Simulation summary

RPBE//rev-vdW-DF2 gives the decomposition of adsorbed Mo(NH2)F4 to adsorbed MoF4 and NH2 over the Mo/N-terminated (001) surface of β-Mo2N (remark: this method puts whole depositions too far uphill) a Δ_rE for separately adsorbed species of 0.30 eV.

RPBE//rev-vdW-DF2 predicts that the reaction Nb(CH3)2Cl* → Nb(CH3)2* + Cl* on Si-terminated NbSi2(10-12) (remark: this method puts whole depositions too far uphill; the surface itself rearranges; a bond is so stretched that an adsorbate may be little more than its pieces) has a Δ_rE for separately adsorbed species of 0.04 eV.

optB88-vdW//r2SCAN+rVV10 predicts that the reaction ZnEt2 → C4H9Zn* + H* (by C-H scission; ZnEt2 = diethylzinc) on bare Mo(110) surface (1.12 nm² surface unit cell) (remark: not checked against measurements; other bonds change too) has a reaction energy from the separated reactants to the adsorbed products, with the surface annealed of -2.74 eV.

rev-vdW-DF2 predicts that the reaction Ru(CH2CHCH2)(CH2CCH2)(cod)* → Ru(CH2CHCH2)(cod)* + CH2CCH2* on Ru(0001) (cod: 1,5-cyclooctadiene) (remark: this method puts whole depositions too far uphill; a bond is so stretched that an adsorbate may be little more than its pieces) has a Δ_rE for separately adsorbed species of -0.38 eV.

RPBE//rev-vdW-DF2 predicts that the reaction Rh(Me-amd)* → Rh* + Me-amd* on Si-terminated MnP-type RhSi(011) (axes b < a < c) (Me-amd: N,N'-dimethylacetamidinate) (remark: this method puts whole depositions too far uphill) has a Δ_rE for separately adsorbed species of 0.14 eV.

optB88-vdW//r2SCAN+rVV10 gives the reaction O-H* + Ru(cymene)(chd) → O-Ru(chd)(cymene·H)* (Ru(cymene)(chd) = (1,3-cyclohexadiene)(p-cymene)ruthenium) on amorphous TiO2 with 4.1 OH per nm² (1.46 nm² cell) (remark: not checked against measurements; one patch of a glass that a learned potential made) a ΔE_rxn (separated reactants → adsorbed products) of -1.25 eV.

r2SCAN+rVV10 gives the reaction SnCl4 → SnCl3* + Cl* (opening one of the surface's Si-Si bonds) on Si(110) surface with each topmost Si atom capped by one hydrogen atom (1.25 nm² surface unit cell) (remark: not checked against measurements) a ΔE_rxn (separated reactants → adsorbed products) of 0.43 eV.

optB88-vdW//rev-vdW-DF2 gives SiCl2(CH3)2* → SiCl2CH3* + CH3* on Ir(111) (remark: not checked against measurements) a Δ_rE for separately adsorbed species of -1.00 eV.

optB88-vdW//rev-vdW-DF2 gives the WO(CH3)F3* + H* → WOF3* + CH4* step on the (110) surface of W (remark: this method puts whole depositions too far uphill) a Δ_rE for separately adsorbed species of -0.33 eV.

rev-vdW-DF2//r2SCAN+rVV10 predicts that the etch step (*Ge)GeF3 + HF(g) → *GeH + GeF4(g) (HF breaking the last Ge-Ge back bond; once the site has reacted with 2 F2) on Ge(100)-(2×1):F with one F per dimer atom (1.28 nm² supercell) (remark: not checked against measurements; may include the relief of strain in an etched pit; the by-product is still bonded) has an energy of reaction from infinitely separated reactants to surface-bound products prior to desorption of 0.35 eV and a desorption energy of the gas-phase product of 0.07 eV.

RPBE//rev-vdW-DF2 predicts that the breakup of surface-bound CH3CH into an adsorbed CH3C fragment and one hydrogen adatom on the scandium/silicon-terminated (010) face of ScSi (c the shortest axis, b the longest) (remark: not checked against measurements) has a Δ_rE for separately adsorbed species of -0.19 eV.

rev-vdW-DF2//r2SCAN+rVV10 gives the reaction MoO2Cl2 → MoO2Cl* + Cl* at a full inhibitor layer of butylamine (bound by BuNH2 → C4H10N* + ½ H2; 5.6 per nm²) on clean TiN (100) facet (1.78 nm² surface unit cell) (remark: not checked against measurements; the inhibitors move aside, over an unknown barrier) a ΔE_rxn (separated reactants → adsorbed products) of -3.16 eV.